| compound | symmetry | method | result |
|---|---|---|---|
| BaCu2O2 | I41/amd | the study of doping limits (r²SCAN, against HSE06's band edges) | p-type doping limit above the valence-band top -0.35 eV; n-type doping limit below the conduction-band bottom 1.03 eV |
| wurtzite CuI | - | the study of doping limits (r²SCAN, against HSE06's band edges) | p-type doping limit above the valence-band top -0.54 eV; n-type doping limit below the conduction-band bottom 2.22 eV |
| BaCaTe2 | R-3m | the study of doping limits (r²SCAN+rVV10, against HSE06's band edges) | p-type doping limit above the valence-band top -0.70 eV; n-type doping limit below the conduction-band bottom -1.25 eV; higher doping limit -0.70 eV |
| Mg3PN | Pnma | the study of doping limits (r²SCAN, against HSE06's band edges) | p-type doping limit above the valence-band top 0.17 eV; n-type doping limit below the conduction-band bottom -0.08 eV |
| rock-salt CaS | Fm-3m | the study of doping limits (r²SCAN, against HSE06's band edges) | p-type doping limit above the valence-band top -0.51 eV; n-type doping limit below the conduction-band bottom -1.37 eV |
| KNaZn2P2 | P-3m1 | the study of doping limits (r²SCAN+rVV10, against HSE06's band edges) | p-type doping limit above the valence-band top -0.76 eV; n-type doping limit below the conduction-band bottom -0.13 eV |
| Ba3SrO4 | R-3m | the study of doping limits (r²SCAN, against HSE06's band edges) | p-type doping limit above the valence-band top 0.48 eV; n-type doping limit below the conduction-band bottom -0.55 eV |
| Ba2ZnP2 | Ibam | the study of doping limits (r²SCAN+rVV10, against HSE06's band edges) | p-type doping limit above the valence-band top -0.23 eV; n-type doping limit below the conduction-band bottom 0.04 eV |
| Cu3I2Br | Imm2 | the study of doping limits (r²SCAN, against HSE06's band edges) | p-type doping limit above the valence-band top -0.49 eV; n-type doping limit below the conduction-band bottom 2.06 eV; lower doping limit -0.49 eV |
| Ga4SbAs3 | Pmn21 | the study of doping limits (r²SCAN+rVV10, against HSE06's band edges) | p-type doping limit above the valence-band top -1.02 eV; n-type doping limit below the conduction-band bottom -0.21 eV |
| KZnScTe3 | Cmcm | the study of doping limits (r²SCAN, against HSE06's band edges) | p-type doping limit above the valence-band top -0.46 eV; n-type doping limit below the conduction-band bottom 0.30 eV |
| Ba2ZnAs2 | Ibam | the study of doping limits (r²SCAN+rVV10, against HSE06's band edges) | p-type doping limit above the valence-band top -0.37 eV; n-type doping limit below the conduction-band bottom 0.16 eV |